Calculated properties

Si(111) surface with its remaining dangling bonds terminated by H, reaction Si2H6(g) → Si2H5* + H* (dissociative adsorption) at two neighbouring top atoms (bare Si and bare Si), slab model with a 1.15 nm² lateral cell / rev-vdW-DF2//r²SCAN+rVV10 (remark: not checked against measurements) / E_ads of the unreacted molecule (negative = bound): -0.53 eV / energy of the product relative to the separated reactants: -2.63 eV
α-cristobalite SiO2(101) with single silanols (one OH per surface Si) at 4.9 per nm², reaction O-HfCl3* + MeOH → O-HfCl2(OMe)* + HCl (co-reactant's ligand exchange; following O-H* + HfCl4 → O-HfCl3* + HCl; the grafted Hf is bonded to one O and one OH of the surface), slab model with a 1.63 nm² lateral cell / rev-vdW-DF2//r²SCAN+rVV10 (remark: not checked against measurements) / E_ads of the unreacted molecule (negative = bound): -1.08 eV / reaction energy from separated reactants to separated products: 0.12 eV / ΔE_rxn from the separated reactants to the separated products, at the most favourable site found: 0.00 eV / reaction energy to the adsorbed product state, referenced to the separated reactants, before desorption: -0.23 eV / desorption energy of the gaseous product: 0.35 eV